DFT (r2SCAN) run on monoclinic K₃H₅P₄O₁₄ (space group C2/c) finished: conduction-band effective mass 8° off the bc-plane normal = 0.50 m_0, b-axis electron effective mass = 0.53 m_0, me* at 8° from c = 0.57 m_0
r²SCAN+rVV10 run on C7H5FeNO5 (space group P21/c) finished: electron effective mass me* along the a direction = 1.2 m_0, conduction-band effective mass normal to the (001) plane = 19 m_0, b-axis electron effective mass = 33 m_0
r²SCAN+rVV10 run on orthorhombic cesium copper zirconium telluride Cs₂Cu₂ZrTe₄ (space group C222) finished: electron effective mass me* along the a direction = 0.42 m_0, me*[001] = 0.55 m_0, b-axis electron effective mass = 1.6 m_0
r²SCAN+rVV10 run on monoclinic C₁₇H₁₇N₃Zn (space group C2/c) finished: me* at 20° from c = 3.2 m_0, conduction-band effective mass 20° off the bc-plane normal = 12 m_0, b-axis electron effective mass = 19 m_0
DFT (r2SCAN) run on monoclinic AgHgPS₃ (space group Cc) finished: me* at 7° from [10−1] = 0.42 m_0, b-axis electron effective mass = 0.48 m_0, me* at 18° from [101] = 0.98 m_0
r²SCAN+U run on tetragonal cesium molybdenum fluoride Cs₃MoF₈ (space group I-42m) finished: electron eff. mass (ab plane) = 4.3 m_0, me*[001] = 3.1 m_0
r²SCAN+rVV10 run on KLaIn2Br6 (space group R3) finished: electron eff. mass (ab plane) = 45 m_0
r²SCAN+rVV10 run on monoclinic thallium protactinium vanadium telluride Tl₃PaV₂Te₆ (space group C2/m) finished: effective electron mass at 5° to the ab-plane normal = 24 m_0, b-axis electron effective mass = 40 m_0, electron effective mass me* at 5° from a = 46 m_0
r²SCAN+U run on K2MgMnF6 (space group P4/mmm) finished: electron eff. mass (ab plane) = 0.54 m_0, me*[001] = 0.53 m_0
r²SCAN+U run on monoclinic NaLaNiWO₆ (space group P2₁/m) finished: b-axis electron effective mass = 2.6 m_0, conduction-band effective mass 20° off the bc-plane normal = 16 m_0, me* at 20° from c = 33 m_0
DFT (r2SCAN) run on orthorhombic bismuth ruthenium oxide BiRuO₄ (space group Cmcm) finished: electron effective mass me* along the a direction = 1.1 m_0, me*[001] = 2.9 m_0, b-axis electron effective mass = 6.9 m_0
r²SCAN+rVV10 run on Na2Se·5H2O (space group Cmcm) finished: electron effective mass me* along the a direction = 0.36 m_0, me*[001] = 0.39 m_0, b-axis electron effective mass = 0.47 m_0
r²SCAN+rVV10 run on AgGaSiSe4 (space group I-4) finished: electron eff. mass (ab plane) = 0.21 m_0, me*[001] = 0.31 m_0
r²SCAN+rVV10 run on tetragonal rubidium protactinium selenide Rb₃PaSe₈ (space group I-42m) finished: electron eff. mass (ab plane) = 8.1 m_0, me*[001] = 8.1 m_0
r²SCAN+U+rVV10 run on rhombohedral chromium(III) chloride finished: electron eff. mass (ab plane) = 6.8 m_0, me*[001] = 4.5 m_0
r²SCAN+rVV10 run on monoclinic Pb₂ZnO₂Br₂ (space group C2/m) finished: electron effective mass me* along the a direction = 0.28 m_0, b-axis electron effective mass = 0.41 m_0, conduction-band effective mass normal to the (001) plane = 1.3 m_0
r²SCAN+rVV10 run on orthorhombic strontium gadolinium gold telluride SrGdAuTe₃ (space group Cmcm) finished: electron effective mass me* along the a direction = 0.29 m_0, b-axis electron effective mass = 0.92 m_0, me*[001] = 3.9 m_0
DFT (r2SCAN) run on monoclinic copper(II) hexafluorozirconate (space group C2/m) finished: b-axis electron effective mass = 24 m_0, electron effective mass me* along the a direction = 25 m_0
DFT (r2SCAN) run on Ba3PbO4 (space group C2/m) finished: electron effective mass me* along the a direction = 0.53 m_0, b-axis electron effective mass = 0.60 m_0, me*[001] = 48 m_0
r²SCAN+rVV10 run on K3H2Br3 (space group C2/m) finished: b-axis electron effective mass = 0.49 m_0, electron effective mass me* at 12° from a = 0.53 m_0, effective electron mass at 12° to the ab-plane normal = 1.8 m_0
r²SCAN+rVV10 run on Cs2Li2CeS4 (space group C2/m) finished: b-axis electron effective mass = 20 m_0
r²SCAN+rVV10 run on orthorhombic C₆H₈CdN₁₀O₂ (space group Fdd2) finished: me*[001] = 9.5 m_0, b-axis electron effective mass = 9.7 m_0, electron effective mass me* along the a direction = 13 m_0
r²SCAN+rVV10 run on orthorhombic potassium copper niobium sulfide K₂CuNbS₄ (space group Fddd) finished: electron effective mass me* along the a direction = 1.1 m_0, b-axis electron effective mass = 1.6 m_0, me*[001] = 15 m_0
DFT (r2SCAN) run on trigonal AcCuTeO₆ (space group P312) finished: electron eff. mass (ab plane) = 6.5 m_0, me*[001] = 8.7 m_0